Simulation summary

| Compound | Case | Functional | Remark | Total spin population on the C atoms [electrons] | Total spin population on the F atoms [electrons] | Total spin population on the Si atoms [electrons] |
|---|---|---|---|---|---|---|
| 4H-SiC | nearest-neighbor F_C–v_Si pair, 4H, charge state +2, S = 3/2, hexagonal Si and quasi-cubic C sites, approximately Cs symmetry | DD-PBE0 on HSE06 geometries | a state with opposed spins is lower; not HSE06's ground state | 2.79 | 0.02 | 0.19 |